First-principles data

Crystal, Case, Theory, "Nearest-neighbour N–Al distance, charge state 0 [Å]", Displacement of N from the lattice site in charge state 0 [Å], "Nearest-neighbour N–Al distance, charge state -1 [Å]", Displacement of N from the lattice site in charge state -1 [Å]
aluminum antimonide (AlSb), N on the Sb site, HSE06, 2.06, 0.01, 2.03, 0.02